Cu (space group Fm-3m), interstitial C paired with Ni substituting for Cu, 108-site cell, d_pair = 4.03 Å, 1 host neighbor in common, CN(C–Cu) = 6 by DFT-r2SCAN (remark: not checked against measurements; may not be converged with the k-mesh) -> binding energy (positive for attraction) -0.006 eV